{"compound": "tetragonal (P4mm) BaTiO3(001) sandwiched between short-circuited Au(001) electrodes", "system": "17 cation planes thick, ending in TiO2, fcc Au strained to fit the film, abrupt single-domain model, at the interface that the polarization points toward", "method": "r2SCAN+rVV10", "remark": "not checked against measurements", "number of contacts per unit area between film Ti and electrode Au atoms [per nm²]": 25.4, "shortest contact distance between film Ti and electrode Au atoms [Å]": 3.22, "interatomic distance averaged over Ti(film)···Au(electrode) contacts [Å]": 3.22}